Simulation summary

With PBEsol, we obtain for intragranular diffusion of Ge in bulk Rh (remark: the same calculation in r2SCAN missed its lab check) a migration barrier of the pair of substitutional Ge and a vacancy on Rh sites of 1.63 eV.